Simulation summary

r²SCAN+U run on Ba2CuMgNi2F14 in P-1 finished: minimum nickel–fluorine bond distance d_min = 1.75 Å, minimum copper–fluorine bond distance d_min = 1.89 Å, minimum magnesium–fluorine bond distance d_min = 2.00 Å, minimum barium–fluorine bond distance d_min = 2.60 Å
r²SCAN run on Ta3ZnN in Cmcm finished: minimum tantalum–nitrogen bond distance d_min = 2.14 Å, minimum tantalum–zinc bond distance d_min = 2.63 Å
r²SCAN+rVV10 run on Rb2As3 in Fmmm finished: smallest arsenic–arsenic separation d_min = 2.39 Å, minimum rubidium–arsenic bond distance d_min = 3.57 Å
r²SCAN run on SrRh2B2 in Fddd finished: minimum rhodium–boron bond distance d_min = 2.10 Å, minimum strontium–rhodium bond distance d_min = 3.07 Å
r²SCAN+rVV10 run on CsDyMnS3 in Cmcm finished: minimum manganese–sulfur bond distance d_min = 2.35 Å, minimum dysprosium–sulfur bond distance d_min = 2.75 Å, minimum cesium–sulfur bond distance d_min = 3.51 Å
r²SCAN run on Mn2CoPt in P4/mmm finished: minimum manganese–cobalt bond distance d_min = 2.51 Å, minimum manganese–platinum bond distance d_min = 2.67 Å
r²SCAN run on Y2Si3 in Cmcm finished: smallest silicon–silicon separation d_min = 2.31 Å, minimum yttrium–silicon bond distance d_min = 2.92 Å
r²SCAN run on ZnGa2 in I4/mmm finished: minimum zinc–gallium bond distance d_min = 2.81 Å
r²SCAN run on Zr5Sn2Si2 in Cmce finished: smallest silicon–silicon separation d_min = 2.52 Å, minimum zirconium–silicon bond distance d_min = 2.75 Å, minimum zirconium–tin bond distance d_min = 2.93 Å
r²SCAN run on Tb2PtAl6Si4 in R-3m finished: minimum aluminum–silicon bond distance d_min = 2.49 Å, minimum platinum–aluminum bond distance d_min = 2.52 Å, minimum terbium–silicon bond distance d_min = 2.94 Å
r²SCAN run on MnAu14Ga in Amm2 finished: minimum gold–gallium bond distance d_min = 2.78 Å, minimum manganese–gold bond distance d_min = 2.79 Å, smallest gold–gold separation d_min = 2.85 Å
r²SCAN run on Li5YO4 in P2/m finished: minimum lithium–oxygen bond distance d_min = 1.85 Å, minimum yttrium–oxygen bond distance d_min = 2.24 Å